1. trigonal ordered GaP0.5As0.5 in No. 156, ordered, space group P3m1, 17% unlike pairs: GFN1-xTB (tight binding) total energy minus that of the P3m1 configuration in which 33% of pairs are unlike 2.346 meV per atom
2. trigonal ordered Mg0.5Zn0.5O in No. 156, ordered, space group P3m1, 50% unlike pairs: SevenNet-l3i5+D3(BJ) (machine-learned potential) total energy minus that of the P3m1 configuration in which 33% of pairs are unlike -2.113 meV per atom
3. trigonal ordered Ga0.5Al0.5N in No. 156, ordered, space group P3m1, 17% unlike pairs: DFT-LDA (remark: doubtful: it includes the strain energy of another functional's geometry) total energy minus that of the P3m1 configuration in which 33% of pairs are unlike -0.442 meV per atom
4. hexagonal Al1 Ga2 N3 in No. 186: HSEsol (remark: doubtful: it includes the strain energy of another functional's geometry) total energy minus that of the P3m1 configuration in which 33% of pairs are unlike 0.091 meV per atom
5. trigonal Mg1 O3 Zn2 in No. 156, ordered, space group P3m1, 17% unlike pairs: LAK (remark: doubtful: it includes the strain energy of another functional's geometry) total energy minus that of the P3m1 configuration in which 33% of pairs are unlike 1.077 meV per atom